Simulation summary

YZr2N3 (I4/mmm, no. 139), under biaxial strain of -0.5% in the (001) plane
functional: HSE06
volume: 12.5 Å³ per atom

Sc3Ag2Zn (P4/mmm)
functional: HSE06
bulk modulus: 82 GPa

YAgSSe (R-3m)
functional: r2SCAN+D3(BJ)-ATM
lowest optical phonon at the zone centre (negative if imaginary): 53.77 cm⁻¹
mean electronic relative permittivity: 7.421
long-wavelength refractive index (mean over directions): 2.724
birefringence (extraordinary less ordinary index): 0.034

MgZn2S3 (P3m1)
functional: M06-HF
calculated band gap: 8.49 eV

MnCdTe2 (P-4m2, no. 115)
functional: B1WC
volume: 32.5 Å³ per atom

OsSi2 (Fm-3m, no. 225)
functional: PBEsol
remark: without LO-TO splitting
top optical phonon: 295 cm⁻¹

Na2LiAsSe4 (I-4, no. 82)
functional: MS2
remark: doubtful: it includes the strain energy of another functional's geometry
energy of formation: -0.77 eV per atom

WRhNi4 (F-43m, no. 216)
functional: HSE06
lowest optical phonon at the zone centre (negative if imaginary): 106.7 cm⁻¹